At the r2SCAN level, tetragonal Pt2 Rh1 Zn3(1 1 0) surface [P4/mmm] (10.7 Å slab) shows a ⟨d_NN⟩ of 2.576 Å, an extent of the slab's atomic coordinates along the surface normal of 8.902 Å and a minimum atomic pair distance r_min of 2.532 Å.